At the PBE+U level, Ba2VO3F (P4/nmm, tetragonal) shows a formation energy per atom of -3.1 eV per atom.
At the DFT-r2SCAN level, cubic SrVO3 (Pm-3m, cubic) shows a DOS within ~0.2 eV of E_F of 0.289 states/eV per atom, a near-E_F spin polarization of 96.59 % and a maximum local spin moment of 1.021 μ_B.
According to DFT-PBE, niobium metal (Fm-3m, cubic) has a DOS within ~0.2 eV of E_F of 1.524 states/eV per atom and a mean carrier speed at the Fermi energy of 4.895 10⁵ m/s.
According to DFT-PBEsol, ordered Al0.25Ga0.75P (P-43m, cubic) (-1.5% biaxial strain in the (001) plane) has a lowest zone-center optical phonon frequency (negative if imaginary) of 92.77 1/cm.
At the DFT-PBE level, chalcopyrite ZnSiAs2 (I-42d) shows an electron effective mass m* of 0.13 m₀.
According to DFT-PBEsol, HfNbN2 (P3m1, trigonal) has a volume per atom of 14 Å^3/atom.
According to DFT-PBEsol, BaTi2SnS6 (P4/mmm) (remark: doubtful) has a DOS within ~0.2 eV of E_F of 0.263 states/eV per atom.
At the DFT-PBE level, Nb2Cu3Ag (R-3m, rhombohedral) shows a volume per atom of 15 Å^3/atom.
At the GFN1-xTB (tight binding) level, ordered Zr0.25Ti0.75O2 (Cmmm, orthorhombic) (+4.5% shear strain between [100] and [010]) (remark: doubtful) shows an electron effective mass m* of 1.64 m₀.
At the DFT-PBEsol level, SnGeSiO6 (P2, monoclinic) shows an electron effective mass m* of 0.49 m₀.
At the MACE-MPA-0 (machine-learned potential) level, WVO4 (Cmmm, orthorhombic) (remark: not the ground state; doubtful: it relaxed to a cell whose proportions differ from the given one's by over 8%) shows a volume per atom of 12 Å^3/atom.
According to DFT-HSE06, a 2D form of molybdenum ditelluride has a calculated minimum direct energy gap of 1.745 eV.